According to harmonic transition-state theory on optB88-vdW//rev-vdW-DF2, the elementary step SiHF3* + * → SiF3* + H* on Rh(211) (remark: the same calculation in rev-vdW-DF2 missed its lab check on barriers; the path may rise further; it probably has a faster way to split; only an estimate, as no saddle converged) has a log10 of the forward rate constant in s⁻¹ (200 °C) of 11.8, a log10 of the forward rate constant in s⁻¹ (300 °C) of 11.9, a log10 of the forward rate constant in s⁻¹ (400 °C) of 11.9, a log10 of the backward rate constant in s⁻¹ (300 °C, per site at unit coverages) of 0.2 and a log10 of the reaction probability per collision from the gas (300 °C) of -0.9.

According to harmonic transition-state theory on r2SCAN+rVV10//rev-vdW-DF2, cyclo[C(CC)CHCHCCHCH]_ads → cyclo[C(CC)CCHCCHCH]_ads + H_ads at the ruthenium (10-11) surface (remark: the same calculation in rev-vdW-DF2 missed its lab check on barriers) has a log10 of the forward rate constant in s⁻¹ (200 °C) of 5.9, a log10 of the forward rate constant in s⁻¹ (300 °C) of 7.2, a log10 of the forward rate constant in s⁻¹ (400 °C) of 8.2 and a log10 of the backward rate constant in s⁻¹ (300 °C, per site at unit coverages) of 6.8.

At the harmonic transition-state theory on rev-vdW-DF2 level, the elementary step BBB* + * → B2* + B* on Ir(111) (remark: this method missed its lab check on barriers) shows a log10 of the forward rate constant in s⁻¹ (200 °C) of 6.0, a log10 of the forward rate constant in s⁻¹ (300 °C) of 7.2, a log10 of the forward rate constant in s⁻¹ (400 °C) of 8.1 and a log10 of the backward rate constant in s⁻¹ (300 °C, per site at unit coverages) of 6.2.

At the harmonic transition-state theory on optB88-vdW//rev-vdW-DF2 level, the reaction MoHCp(CO)2* → MoH(CO)2* + (Cp)* on Mo(110) (remark: the same calculation in rev-vdW-DF2 missed its lab check on barriers; a lower path, on which other bonds change too, may exist; DFT didn't follow the whole path) shows a log10 of the forward rate constant in s⁻¹ (200 °C) of -6.6, a log10 of the forward rate constant in s⁻¹ (300 °C) of -3.1, a log10 of the forward rate constant in s⁻¹ (400 °C) of -0.5 and a log10 of the backward rate constant in s⁻¹ (300 °C, per site at unit coverages) of -1.2.

At the harmonic transition-state theory on RPBE//rev-vdW-DF2 level, the dissociation of MoO2I2* into MoOI2* and O* on Si-terminated hexagonal MoSi2(10-11) (remark: it probably has a faster way to split) shows a log10 of the forward rate constant in s⁻¹ (200 °C) of 6.9, a log10 of the forward rate constant in s⁻¹ (300 °C) of 8.0, a log10 of the forward rate constant in s⁻¹ (400 °C) of 8.8, a log10 of the backward rate constant in s⁻¹ (300 °C, per site at unit coverages) of 2.4 and a log10 of the reaction probability per collision from the gas (300 °C) of 0.0.

According to harmonic transition-state theory on optB88-vdW//rev-vdW-DF2, the reaction SiF* + H* → HF* + Si* on Co/Si-terminated CoSi(100) (remark: the same calculation in rev-vdW-DF2 missed its lab check on barriers) has a log10 of the forward rate constant in s⁻¹ (200 °C, per site at unit coverages) of -2.7, a log10 of the forward rate constant in s⁻¹ (300 °C, per site at unit coverages) of 0.1, a log10 of the forward rate constant in s⁻¹ (400 °C, per site at unit coverages) of 2.1 and a log10 of the backward rate constant in s⁻¹ (300 °C, per site at unit coverages) of 9.7.

According to harmonic transition-state theory on RPBE//rev-vdW-DF2, the reaction SiH3SiH2SiH2* → SiH2SiH2* + SiH3* on Si/Ti-terminated C54-TiSi2(131) (axes a < b < c) (remark: a bond is so stretched that an adsorbate may be little more than its pieces; the path may not begin at the reactant's pose) has a log10 of the forward rate constant in s⁻¹ (200 °C) of 7.4, a log10 of the forward rate constant in s⁻¹ (300 °C) of 8.4 and a log10 of the forward rate constant in s⁻¹ (400 °C) of 9.1.

According to harmonic transition-state theory on optB88-vdW//rev-vdW-DF2, H atom transfer from adsorbed N(CH3)2 to the Al-terminated Al3Ta(110) surface, leaving CH3NCH2* (remark: the same calculation in rev-vdW-DF2 missed its lab check on barriers) has a log10 of the forward rate constant in s⁻¹ (200 °C) of 0.3, a log10 of the forward rate constant in s⁻¹ (300 °C) of 2.6, a log10 of the forward rate constant in s⁻¹ (400 °C) of 4.2 and a log10 of the backward rate constant in s⁻¹ (300 °C, per site at unit coverages) of 10.2.

According to harmonic transition-state theory on r2SCAN+rVV10//rev-vdW-DF2, the reaction AlH(N(CH3)2)2* → AlH(N(CH3)2)* + N(CH3)2* on Al/Ni-terminated NiAl(110) (remark: the same calculation in rev-vdW-DF2 missed its lab check on barriers) has a log10 of the forward rate constant in s⁻¹ (200 °C) of 1.6, a log10 of the forward rate constant in s⁻¹ (300 °C) of 3.8, a log10 of the forward rate constant in s⁻¹ (400 °C) of 5.3, a log10 of the backward rate constant in s⁻¹ (300 °C, per site at unit coverages) of 10.6 and a log10 of the reaction probability per collision from the gas (300 °C) of 0.0.

At the harmonic transition-state theory on optB88-vdW//rev-vdW-DF2 level, the dissociation of adsorbed Al(CH3CH(CH2)CH3)(Me-amd) into Al(CH3CH(CH2)CH3)* and Me-amd* on Al/Ir-terminated IrAl(110) (Me-amd: N,N'-dimethylacetamidinate) (remark: the same calculation in rev-vdW-DF2 missed its lab check on barriers) shows a log10 of the forward rate constant in s⁻¹ (200 °C) of 3.7, a log10 of the forward rate constant in s⁻¹ (300 °C) of 5.2, a log10 of the forward rate constant in s⁻¹ (400 °C) of 6.3 and a log10 of the backward rate constant in s⁻¹ (300 °C, per site at unit coverages) of 8.7.